Calculations on the Ti–F complex (Ti$_\text{Hf}$–F$_\text{i}$) in baddeleyite-type hafnium oxide (charge -1, atom: F with 3 Hf at 2.18 to 2.35 Å and 6 O at 2.26 to 2.59 Å, part of the defect) with HSE06 ΔSCF on r2SCAN geometries (remark: such values missed their lab check, which had only other elements) yield a F 1s core-level binding energy shift relative to substitutional F on the O site in charge state +1 of -2.10 eV.
With r2SCAN ΔSCF on r2SCAN+rVV10 geometries, we obtain for an F atom (bonded to Al of the surface; accepting an H bond from N) of reacted WF6 (split into F5H2NW (with NH2 from the slab, on N) and F (on Al)) on AlN(10-10) with one NH$_2$ on each surface Al atom and one H on each surface N atom (1.08 nm⁻² coverage) (remark: not checked against measurements; other products may be lower) a F 1s BE shift (reference: F attached to W in WF$_6$ vapor) of -4.34 eV, an initial-state term of ΔE$_B$(F 1s) relative to F attached to W in WF$_6$ gas of -3.71 eV and an electronic relaxation part of the fluorine 1s XPS shift, referenced to F attached to W in WF$_6$ vapour of -0.63 eV.
With PBEsol ΔSCF on r2SCAN geometries, we obtain for Ag on Zn's site next to F on O's site in wurtzite ZnO (space group P63mc) (charge 0, atom: F with 3 Zn at 2.07 to 2.09 Å and 1 Ag at 2.55 Å, part of the defect) (remark: such values missed their lab check, which had only other elements) a F 1s core-level binding energy shift relative to substitutional F on the O site in charge state +1 of -0.61 eV.
With r2SCAN ΔSCF on r2SCAN+rVV10 geometries, we obtain for an F atom (in C4F5; bonded to C; F-C 1.31 Å; one of 4 alike) of reacted hexafluorobutadiene (split into C4F5 (on Si) and F (on Si)) on Si(100)-(2×1), with one F on each dimer atom (coverage 0.85 per nm²) (remark: not checked against measurements; other products may be lower) a F 1s binding energy shift with respect to the F–C (1.31 Å) F of the free C$_4$F$_6$ molecule of -0.86 eV, an initial-state part of the F 1s shift (relative to F bonded to C in gaseous C4F6, F-C 1.31 Å) of 0.37 eV and a final-state (screening) part of the F 1s shift (relative to F bonded to C in gaseous C4F6, F-C 1.31 Å) of -1.23 eV.